Computed values

SbB3P2As2 (space group P3m1) / GFN1-xTB (tight binding) / V/N: 14.5 Å³/atom
rhombohedral ordered In0.6Al0.4As (space group No. 160), +3% uniaxial strain along [0001] / r2SCAN / strain averaged over the two transverse directions: -0.612 %
rhombohedral Sc2ZnSiO6 (space group No. 146) / r²SCAN+D3(BJ) / calculated electronic band gap: 4.98 eV
tetragonal V8Au (space group No. 139), +2% biaxial strain in the (001) plane, other dimensions held / r2SCAN (remark: without LO-TO splitting) / top zone-centre optical mode: 323 cm-1
hexagonal HfZr5N6 (space group No. 187) / r²SCAN+SOC / V/N: 12.0 Å³/atom
hexagonal Sn2PbSi (space group No. 187), -1% uniaxial strain along [0001] / r2SCAN / strain averaged over the two transverse directions: 0.257 %
tetragonal ordered LiIn0.5Ga0.5Te2 (space group No. 82), at 8 GPa / r2SCAN / V/N: 26.3 Å³/atom
orthorhombic VPd (space group No. 51) / HSE06 / calculated electronic band gap: 0.00 eV
monoclinic ordered Cs1.5K0.5AuAs0.5P0.5 (space group No. 6) / r2SCAN (remark: doubtful) / static k value: 13.2
triclinic YZr4O9 (space group No. 1) / r2SCAN / electronic DOS in a window of about ±0.4 eV centered on the Fermi energy: 0.298 states/eV per atom
hexagonal LaRh3Al2 (space group No. 191), on the lattice of LaAg3Al2 / PBEsol / calculated electronic band gap: 0.00 eV
hexagonal Ta2Zr2MoP5 (space group No. 187) / r2SCAN / mass per unit volume: 7.927 g cm⁻³ / mean nearest-neighbour distance: 2.543 Å / unit cell dimension a: 3.392 Å / lattice constant c: 16.71 Å / avg. NN distance at the Zr site (6 neighbors): 2.656 Å
Mg2CoAg (space group P4/mmm) / PET-OMAD-S (machine-learned potential) (remark: without LO-TO splitting) / top zone-centre optical mode: 306 cm-1
monoclinic ordered In0.75Ga0.25P0.75As0.25 (space group No. 8) / r2SCAN / calculated minimum direct band gap: 0.751 eV
tetragonal VFe2ZnN (space group No. 123) / optB88-vdW (remark: not the ground state) / total magnetic moment per atom: 0.39 μB/atom
rhombohedral Lu2Y2GaN5 (space group No. 166) / SevenNet-l3i5 (machine-learned potential) / elastic modulus C44: 91.57 GPa / Poisson's ratio (Voigt–Reuss–Hill average): 0.295 / longitudinal sound velocity vl (polycrystalline): 5.958 km s⁻¹ / transverse wave speed cT in a polycrystalline solid: 3.212 km s⁻¹ / elastic-constant Debye temperature TD: 451.2 K